| Compound | Case | Functional | Remark | Hf 4f7/2 chemical shift referenced to the substrate's own Hf 4f7/2 line [eV] |
|---|---|---|---|---|
| fluorinated monoclinic HfO2(001), with 7.6 bridging F per nm² | surface Hf atom (bonded to 4 O and 2 F, and to N of the adsorbate; 1.0 Å below the adsorbate-free surface's top heavy atom) beside intact adsorbed aniline, coverage 0.95 per nm² | HSE06 ΔSCF on r²SCAN+rVV10 geometries | its lab check passed, but had no case like this; one of several forms of this termination; the surface is metastable, as it has a lower form; less sure for a transition metal in a compound | -0.04 |